DFT results

- monoclinic HfO2, Nb_Hf-Y_Hf pair, charge -1, spin 1/2, about C1 symmetry, nucleus: Nb with 7 O at 2.00 to 2.26 Å, part of the defect and with the most spin: HSE06 hybrid DFT (remark: transition-metal guests' couplings missed their lab check; much of the isotropic part may be the PAW potential's error; the PAW potential put a test molecule's isotropic part far off; the orbital term is left out, and may be large) principal component of A(⁹³Nb) with the smallest absolute value -75.3 MHz, intermediate-magnitude principal value of the ⁹³Nb hyperfine tensor -239 MHz, largest-magnitude principal value of the ⁹³Nb hyperfine tensor -448 MHz, core-polarisation contribution to A_iso(⁹³Nb) -48.9 MHz
- OH-terminated α-cristobalite SiO2(101) bearing 4.9 single Si–OH groups per square nanometer, V atom (in C6H16O4V; bonded to 4 O, and to O of the surface) of the adsorbed product of the step O-VO(OiPr)2* + H2O → O-V(OH)2(OiPr)2* (earlier: VO(OiPr)3 binds at O-H and loses OiPr as iPrOH), surface coverage 0.61 nm⁻²: HSE06 ΔSCF on r2SCAN+rVV10 geometries (remark: its lab check passed, but had no case like this; its calibration, in a metal, may not carry over; the product may have lower forms; less sure, as electrons probably drifted into a level that the hole pulls down; less sure for a transition metal in a compound) E_B(V 2p3/2) (adsorbate-free surface E_vac = 0, calibrated to one experimental line) 523.90 eV
- adsorbate-free Rh(111), band of the antisymmetric N-H stretch of NH2 bonded to two Rh (2 modes per cell) at the reacting site after the step N2H4 → NH2* + NH2* (N2H4 dissociates at its N-N bond), A_cell = 1.0 nm²: rev-vdW-DF2 (remark: the product may have lower forms) average length of the stretching bonds 1.027 Å